MgO (magnesia), iron atom occupying a magnesium lattice site (Fe_Mg), charge 0, spin 2, about C2h symmetry, nucleus: Mg with 6 O at 2.06 to 2.11 Å, 4.21 Å from the atom with the most spin, mean of 4 alike | DD-PBE0 on HSE06 geometries | ²⁵Mg quadrupolar coupling constant CQ -1.27 MHz | Voronoi atomic spin population ρ 0.003 electrons